First-principles data

SrCa3Te2S2 in Cmmm, -1.5% biaxial strain in the (001) plane / HSE06 / calculated energy band gap 2.59 eV
Cu2 Ta1 Ti1 in P2/m / HISS / calculated energy band gap 0.00 eV
Ga3AlN2P2 in Cm, +1.5% uniaxial strain along [010] / HSE06 / calculated energy band gap 0.93 eV
Ba1 Ca1 Te2 in P4/mmm / HSE06 / calculated energy band gap 2.34 eV
Y2TeSe in R3m, +1.5% uniaxial strain along [11-20], other dimensions held / HSE12s / calculated energy band gap 0.00 eV
Hg1 P2 in P63/mmc, 4 GPa / TASK / calculated energy band gap 0.00 eV
Cl1 O6 Pt1 Rb1 in P312, ε_[0001] = +0.5%, uniaxial / HSE06 / calculated energy band gap 3.27 eV
Al2 Co3 Zn1 in P4/mmm, constrained to the MgCo3Al2 lattice / HISS / calculated energy band gap 0.00 eV
Lu1 S2 in C2/m / DD-RSH-CAM / calculated energy band gap 3.19 eV
Be1 Se4 Zn3 in Pm, under biaxial strain of +2.4% in the (010) plane / r2SCAN0 / calculated energy band gap 3.59 eV
In1 N6 Sc2 Y3 in C2/m / HSE06 / calculated energy band gap 1.67 eV
MgHg3S4 in P3m1, +4.5% shear strain between [1-100] and [0001] / r2SCAN+D3(BJ) / calculated energy band gap 0.44 eV
As1 Co2 Sb1 Te2 in P21 / PBEsol+U / calculated energy band gap 0.26 eV
ZnAl2SnN4 in I-42m / HSE06 / calculated energy band gap 2.92 eV
GaAl2Bi3 in Imm2, on the lattice of GaAl2Sb3 / M11 / calculated energy band gap 3.68 eV
Ag2GaBSe3S in P1 / r2SCAN / calculated energy band gap 1.56 eV
Cd1 Mg1 O2 in R-3m / HSE06 / calculated energy band gap 2.87 eV
mercuric fluorosilicate (HgSiF6) in R-3 / HLE16 / calculated energy band gap 4.73 eV
SrPd2SiAs in I4mm / LDA / calculated energy band gap 0.00 eV
Ca1 Cr4 Mn1 Se8 in F-43m / HSE06 / calculated energy band gap 1.35 eV
Al4 Ir1 Rh2 in Cmmm / r2SCAN / calculated energy band gap 0.00 eV
germanium (Ge) in P42/mnm / HSE06 / calculated energy band gap 1.59 eV
Al3 Lu2 Pt1 in R-3m / HSE06 / calculated energy band gap 0.00 eV
Al1 In3 S6 in Cm / DSH / calculated energy band gap 1.91 eV
MgLa2TlN in P4/mmm / HISS / calculated energy band gap 0.00 eV
half-Heusler MgPtSb in F-43m, under biaxial strain of +0.5% in the (110) plane / HSE06 / calculated energy band gap 0.00 eV
Cu1 Rh1 in P4/mmm / PBEsol+DMFT / calculated energy band gap 0.00 eV
As1 Br6 Cs1 Li2 in R-3 / SCAN0 / calculated energy band gap 4.79 eV
As1 Ba1 Bi1 Sb1 in Cm / HSE06 / calculated energy band gap 0.36 eV
C1 Mn2 Si2 Y2 in C2/m, 1.5 GPa / HISS / calculated energy band gap 0.00 eV
Ir2 Ni1 Pt2 in R-3m / PBEsol / calculated energy band gap 0.00 eV
TaSnSe2 in P-6m2, -2.25% uniaxial strain along [1-100] / HSE06 / calculated energy band gap 0.00 eV